| Crystal | Symmetry | System | measured | Theory | Remark | Result |
|---|---|---|---|---|---|---|
| SrCaMgPAs | Cmc2₁ | at 0.5 gigapascals | - | PBEsol | - | mean atomic volume 25 Å^3/atom |
| AgGaP2Se6 | C2 | - | AgGaP2Se6 (α, orthorhombic, Pbca): band gap = 2.6 eV | HSE06+D3(BJ) | - | theoretical VBM–CBM gap 1.3 eV |
| Ag3Si | Cmmm | - | - | BEEF-vdW | doubtful | mean Fermi speed 9.163 10⁵ m/s |
| SnHg₃S₄ | P4̄3m | - | - | rSCAN | - | formation enthalpy -0.2 eV/atom |
| CuCdZn5Se7 | R3m | - | - | HSE06 | doubtful: it includes the strain energy of another functional's geometry | formation enthalpy -0.7 eV/atom |
| Zn3SeC3 | P-6m2 | - | - | PBEsol | - | formation enthalpy 0.8 eV/atom |
| In4AlN5 | R3m | - | - | LDA | doubtful: it includes the strain energy of another functional's geometry | formation enthalpy -0.4 eV/atom |
| Ba₂LaTaO₆ | I4/m | - | - | PET-MAD-S 1.6 (machine-learned potential) | without LO-TO splitting | top zone-centre optical mode 772 cm^-1 |